Computed values

## Nb2VN3 in Cm
PBE results
shortest bond length from V to its first coordination sphere: 2.146 Å
first-shell V bond distance (max.): 2.216 Å

## V3O4 in Fd-3m, -2.4% isotropic strain within the (001) plane
PBEsol results
remark: doubtful: the cells may be in different spin or electronic states, so their differences needn't come from the stated change
shortest bond length from V to its first coordination sphere: 1.919 Å

## TaNb2VO10 in Pm
PBEsol results
shortest bond length from V to its first coordination sphere: 1.603 Å
first-shell V bond distance (max.): 2.034 Å

## HfV2MoN4 in P2/m
PBE results
shortest bond length from V to its first coordination sphere: 2.137 Å
first-shell V bond distance (max.): 2.202 Å

## Ti3VO8 in Cm
PBEsol results
shortest bond length from V to its first coordination sphere: 1.790 Å
first-shell V bond distance (max.): 2.096 Å